{"formula": "AlN", "sg": "F-43m, cubic", "case": "pure shear stress on the (111) plane in the [-1-12] direction", "xc": "r²SCAN", "remark": "past the first instability in r2SCAN", "interatomic distance of the most elongated Al-N neighbor pair at 42% applied shear strain [Å]": 2.052}